Computed values

We ran r²SCAN on Ga on Si's site next to Mg on Si's site in 4H-SiC in P63mc (4H polytype, charge 0, Cs symmetry, atom: the defect's Mg, with 4 C as neighbours) and found that its largest wavenumber from the one-atom partial Hessian (rest of the lattice frozen) is 370 cm⁻¹, its single-atom vibrational frequency along the axis of intermediate stiffness with all other atoms frozen is 346 cm⁻¹ and its single-atom vibrational frequency in the softest direction with all other atoms frozen is 292 cm⁻¹.

We ran r²SCAN on O_N–V_N in wurtzite AlN in P6₃mc (charge -1, Cs symmetry, atom: the defect's O, with 3 Al as neighbours) and found that its largest wavenumber from the one-atom partial Hessian (rest of the lattice frozen) is 606 cm⁻¹, its single-atom vibrational frequency along the axis of intermediate stiffness with all other atoms frozen is 509 cm⁻¹ and its single-atom vibrational frequency in the softest direction with all other atoms frozen is 315 cm⁻¹.

When S on O's site next to Sn on Hf's site in monoclinic HfO2 in P21/c (charge +4, at a 3-fold site of O, C1 symmetry, atom: the defect's S, with 2 O, 1 Sn and 2 Hf as neighbours) is calculated with r²SCAN, the largest wavenumber from the one-atom partial Hessian (rest of the lattice frozen) is 610 cm⁻¹, the single-atom vibrational frequency along the axis of intermediate stiffness with all other atoms frozen is 521 cm⁻¹ and the single-atom vibrational frequency in the softest direction with all other atoms frozen is 444 cm⁻¹.

When Mg on Al's site next to Si on Al's site in theta-Al2O3 in C2/m (charge 0, C1 symmetry, atom: the defect's Si, with 4 O as neighbours) is calculated with r²SCAN, the largest wavenumber from the one-atom partial Hessian (rest of the lattice frozen) is 712 cm⁻¹, the single-atom vibrational frequency along the axis of intermediate stiffness with all other atoms frozen is 652 cm⁻¹ and the single-atom vibrational frequency in the softest direction with all other atoms frozen is 597 cm⁻¹.

We ran PBEsol at r²SCAN's lattice on Be_B–Si_B in c-BN (charge 0, Cs symmetry, atom: the defect's Be, with 4 N as neighbours) and found that its largest wavenumber from the one-atom partial Hessian (rest of the lattice frozen) is 880 cm⁻¹.

We ran r²SCAN on Be_Ga–Cl_O in β-Ga₂O₃ (charge +2, at a 4-fold site of Ga and a 3-fold site of O, C1 symmetry, atom: the defect's Be, with 3 O and 1 Cl as neighbours) (remark: the ground state's spin is unsure) and found that its largest wavenumber from the one-atom partial Hessian (rest of the lattice frozen) is 778 cm⁻¹, its single-atom vibrational frequency along the axis of intermediate stiffness with all other atoms frozen is 722 cm⁻¹ and its single-atom vibrational frequency in the softest direction with all other atoms frozen is 451 cm⁻¹.